NbRuCuAl (space group F4̄3m) | SevenNet-l3i5 (machine-learned potential) | mean atomic volume 14.5 Å³ per atom
Ti₅MoN₆ (space group P3̄m1) | DFT-HSE06 | mean atomic volume 9.4 Å³ per atom